DFT results

1. Ru3Ta electrode on amorphous Al2O3: r²SCAN (remark: a learned potential made the glass; this method failed a lab check: effective work function on HfO₂) effective work function 4.246 eV
2. crystalline Mo on amorphous Al2O3 with 2 O/nm² between them: r²SCAN (remark: a learned potential made the glass; this method failed its lab check) effective work function 4.348 eV